Computed values

With HISS, we obtain for the (110) facet of Pb3Sn3SeTe5 (space group P2/m) (t_film = 11.6 Å) an electron affinity of 4.02 eV.
With HSE06, we obtain for the (010) surface of BaLaAgS3 (space group P21/m) (8.5 Å film) an electron affinity of 2.41 eV.
With HISS+SOC, we obtain for a two-dimensional crystal of YPSe4 an electron affinity of 4.23 eV.
Calculations on the (101) facet of Na2PdH4 (space group I4/mmm) (t_film = 12.3 Å) with LAK yield an electron affinity of 2.28 eV.
With HSE06, we obtain for the (010) facet of MgSbSe2I (space group C2/m) (t_film = 4.0 Å) an electron affinity of 3.64 eV.
Calculations on the (100) facet of Hg3Zn2Te5 (space group Imm2) (t_film = 8.9 Å) with optB88-vdW yield an electron affinity of 3.99 eV.
With r²SCAN+D3(BJ), we obtain for the (100) surface of MgAg2SiS4 (space group I-42m) (11.0 Å film) an electron affinity of 4.54 eV.
With PBEsol, we obtain for the (100) facet of SrS3 (strontium trisulfide) (space group P-421m) (t_film = 10.0 Å) an electron affinity of 4.01 eV.
Calculations on the (010) facet of LiCaGaN2 (space group P21/c) (t_film = 3.4 Å) with HSE06 yield an electron affinity of 2.28 eV.
Calculations on the (11-20) facet of Al2AsSb (space group P3m1) (t_film = 8.3 Å) with LDA yield an electron affinity of 4.02 eV.
With PBEsol, we obtain for the (001) facet of AuAsTe (space group C2/m) (t_film = 6.6 Å) an electron affinity of 4.65 eV.
Calculations on the (010) surface of Rb2Cd2OSe2 (space group C2/m) (10.6 Å film) with PBEsol yield an electron affinity of 3.13 eV.
Calculations on the (110) facet of LaHS2 (space group P21/m) (t_film = 10.1 Å) with optB88-vdW yield an electron affinity of 1.73 eV.
With HISS, we obtain for the (010) facet of Cd2OS (space group Cm) (t_film = 3.9 Å) an electron affinity of 3.60 eV.
Calculations on a two-dimensional crystal of Sn2Se3Te (space group Pm) (1L) with mBEEF (remark: doubtful) yield an electron affinity of 5.59 eV.
With PBEsol, we obtain for the (11-20) facet of Ga3B2P3Sb2 (space group R3m) (t_film = 3.8 Å) an electron affinity of 4.03 eV.